Computed values

## Pb₂OSe [P4̄m2, tetragonal]
rev-vdW-DF2 results
energy of formation: -0.44 eV/atom

## cubic strontium titanium trioxide [Pm3̄m, cubic], -1.5% strain applied along the [001] axis
DFT-PBEsol results
calculated smallest direct gap: 2.139 eV
experimental value: unstrained SrTiO3 (Pm-3m): smallest direct gap = 3.74 eV (photoelectrolysis quantum efficiency)

## orthorhombic Cu2GeSe3 [Imm2], +1% biaxial strain in the (001) plane, other dimensions held
DFT-r2SCAN results
mean distance to the nearest neighbour: 2.401 Å
shortest distance from Se to its first shell of neighbours: 2.388 Å
longest distance from Se to its first shell of neighbours: 2.521 Å

## ZrPCl [P3m1, trigonal]
PET-OMat-S+D3(BJ) (machine-learned potential) results
energy of formation: -1.24 eV/atom

## GaP [R-3m], -2.4% biaxial strain in the (10-10) plane, other dimensions held
HSE06@PBE results
calculated smallest direct gap: 1.792 eV
experimental value: unstrained GaP (F-43m): smallest direct gap = 2.9 eV (extrapolated to 0 K, photoconductivity)

## TiNbN₂ [I4₁/amd, tetragonal]
MACE-MPA-0 (machine-learned potential) results
volume: 10.2 Å³/atom

## In₂GaAlS₆ [P6̄m2, hexagonal], 2 GPa
MACE-MPA-0+D3(BJ) (machine-learned potential) results
volume: 20.2 Å³/atom

## Ta₂ZrSi₆ [C222, orthorhombic]
DFT-PBE results
density: 7.505 g/cm³
mean distance to the nearest neighbour: 2.610 Å
lattice constant a: 4.888 Å
lattice constant b: 8.399 Å
lattice constant c: 6.700 Å
mean distance from the Zr site to its 10 nearest neighbours: 2.759 Å